{"formula": "Rb2MnSnO4", "sg": "I-4", "xc": "r²SCAN+U", "energy separation to the next valence band of the same spin [eV]": 0.50}
{"formula": "LiMn(SO4)(OH)", "sg": "P21/c", "xc": "r²SCAN+U", "energy separation to the next valence band of the same spin [eV]": 0.13}
{"formula": "SrNpO3", "sg": "Imma", "xc": "r²SCAN", "energy separation to the next valence band of the same spin [eV]": 0.00}
{"formula": "RbIrH2Cl8", "sg": "P-1", "xc": "r²SCAN+rVV10", "energy separation to the next valence band of the same spin [eV]": 0.16}
{"formula": "trigonal Cu2NaK3F9", "sg": "P-3m1, #164", "xc": "r²SCAN", "energy separation to the next valence band of the same spin [eV]": 0.93}
{"formula": "trigonal MnLiRb2H6", "sg": "P-3m1, #164", "xc": "r²SCAN", "energy separation to the next valence band of the same spin [eV]": 2.66, "energy distance to the opposite-spin VBM [eV]": 1.35}
{"formula": "phosphophyllite (Zn2Fe(PO4)2·4H2O)", "xc": "r²SCAN+U", "energy separation to the next valence band of the same spin [eV]": 0.00, "energy distance to the opposite-spin VBM [eV]": 1.30}
{"formula": "tetragonal PuBa2SbO6", "sg": "I4/m, #87", "xc": "r²SCAN", "energy separation to the next valence band of the same spin [eV]": 0.05}
{"formula": "monoclinic Cr2Rb2GeSe6", "sg": "C2/m, #12", "xc": "r²SCAN+rVV10", "energy separation to the next valence band of the same spin [eV]": 0.00}
{"formula": "triclinic AlFe3Na4O8", "sg": "P1, #1", "xc": "r²SCAN+U", "energy separation to the next valence band of the same spin [eV]": 0.02}
{"formula": "monoclinic CeKGeS4", "sg": "P21, #4", "xc": "r²SCAN+rVV10", "energy separation to the next valence band of the same spin [eV]": 0.00, "energy distance to the opposite-spin VBM [eV]": 1.42}
{"formula": "tetragonal Cr2La2RaO7", "sg": "I4/mmm, #139", "xc": "r²SCAN+U", "energy separation to the next valence band of the same spin [eV]": 0.00}
{"formula": "triclinic ZnCoPO5H", "sg": "P-1, #2", "xc": "r²SCAN+U", "energy separation to the next valence band of the same spin [eV]": 0.19}
{"formula": "trigonal PaLi2Br6", "sg": "P-31c, #163", "xc": "r²SCAN+rVV10", "energy separation to the next valence band of the same spin [eV]": 0.00, "energy distance to the opposite-spin VBM [eV]": 2.38}
{"formula": "triclinic TcAg2TlCl8", "sg": "P-1, #2", "xc": "r²SCAN+rVV10", "energy separation to the next valence band of the same spin [eV]": 0.50}
{"formula": "trigonal PaLiRbCl6", "sg": "P-31c, #163", "xc": "r²SCAN+rVV10", "energy separation to the next valence band of the same spin [eV]": 0.00}